Simulation summary

At the r²SCAN+rVV10 level, polar orthorhombic HfO2 (space group 29) with cation-site Mg at 6.25% and compensating O vacancies on 3.12% of the O sublattice ((001) film, ε_xx = ε_yy = -2%, single SQS cell (Hf30Mg2O62)) shows an effective coordination number of Mg of 5.2, a mean bond length of Mg of 2.055 Å, an effective coordination number of Hf of 6.7, a mean bond length of Hf of 2.110 Å, an effective coordination number of O of 3.4 and a mean bond length of O of 2.106 Å.